Calculations on In4PbGe3Te4 (Pm) with BEEF-vdW (remark: doubtful: it includes the strain energy of another functional's geometry) yield an energy of formation of -0.1 eV/atom.